Computed values

CuIn3 (space group No. 194) by r2SCAN => density of states within about 0.2 eV of the Fermi level 0.370 states/eV per atom
CoNiSi2Sb2 (space group No. 160) by PBE => density of states within about 0.2 eV of the Fermi level 0.504 states/eV per atom
BiRuO3 (space group R3c), -0.8% biaxial strain in the (0001) plane by LDA => density of states within about 0.2 eV of the Fermi level 0.620 states/eV per atom, energy relative to the unstrained cell 1.920 meV/atom, mean in-plane stress, positive in tension -3.338 GPa
NbSe2, isolated sheet, uniaxial strain of +1.5% in the sheet plane, transverse to the shortest primitive vector, no Poisson relaxation by r2SCAN => density of states within about 0.2 eV of the Fermi level 0.914 states/eV per atom